Computed values

PBEsol gives ordered Ge0.75Si0.25 (R3m) ((0001) biaxial strain, ε = -1.5%) a lowest optical phonon frequency at Γ (imaginary shown as negative) of 66.07 cm-1. PBE gives Mg2PCl (R3m) a lowest optical phonon frequency at Γ (imaginary shown as negative) of 68.79 cm-1.